DFT results

La3CoGa3Sn2 (P-62m)
functional: DFT-r2SCAN
number of 5p electrons per tin atom in filled states: 2.7
band center ε_5p − EF of occupied Sn states: -1.92 eV